DFT results

## orthorhombic Ni10Au2In3Co in Pmmm
DFT (PBEsol) results
net magnetic moment μ: 0.30 μB per atom

## orthorhombic BaSr2S3 in Immm
DFT (LDA) results
computed largest Eg near the Fermi energy: 2.159 eV
computed occupied-unoccupied gap: 2.159 eV

## ZrAuIn in P-62m, (10-10) surface, 18.7 Å film
DFT (LDA) results
computed Eg: 0.00 eV

## rhombohedral Al7P2AsSb4 in R3m, Si_Sb center (site 1 of 4), 1 in 16
DFT (r2SCAN) results
substitutional energy: 1.03 eV